Simulation summary

We ran r2SCAN+rVV10 on CuCoAuSe₃ (#10) and found that its cell volume per atom is 20.8 Å³/atom.

When Al6O8(O2) (P-1) is calculated with DFT (r2SCAN), the theoretical density is 3.90 g/cm3, the formation energy ΔEcp relative to the most competing phases is 101 meV per atom and the cohesive energy is 6.13 eV per atom.